- tetragonal BaAg8 (P4/mbm, No. 127): DFT-r2SCAN calculated band-gap energy 0.0 eV
- cubic Os7Ga12Al12 (Pm-3, No. 200), (110) slab: DFT-r2SCAN (remark: may be polar) γ_surf 1.5 J/m^2